perovskite RuYO₃, bands: r2scan, kelvin: 600; r²SCAN+DMFT on the frontier bands at 600 K, paramagnetic; single-axis long-lived local moment of the paramagnetic phase with the frontier bands treated in DMFT: 0.9 μ_B
honeycomb RuBr₃, bands: r2scan, kelvin: 600; r²SCAN+DMFT on the frontier bands at 600 K, paramagnetic; single-axis long-lived local moment of the paramagnetic phase with the frontier bands treated in DMFT: 1 μ_B
VO2 [Pca21], bands: r2scan, kelvin: 600; r²SCAN+DMFT on the frontier bands at 600 K, paramagnetic; single-axis long-lived local moment of the paramagnetic phase with the frontier bands treated in DMFT: 1 μ_B